Simulation summary

With r2SCAN meta-GGA, we obtain for an O atom (bonded to 2 In and 1 Zn; 2.15 Å from the defect) at interstitial H (charge +1; as a hydroxyl; nearest metals Zn at 2.4 Å, Zn at 2.5 Å, In at 2.6 Å, In at 2.8 Å and Ga at 3.3 Å) in a-InGaZnO4 obtained at a quenching rate of 3 K ps⁻¹ (remark: not checked against measurements; a learned potential made the glass; without the cell's charged background, about 0.2 eV higher per unit of positive charge; with the core hole its sign may differ) an O 1s binding energy shift without final-state effects, relative to the O average in the defect-free film of 0.18 eV and an O 1s binding energy shift without final-state effects, relative to the same atom in the absence of the defect of 0.42 eV.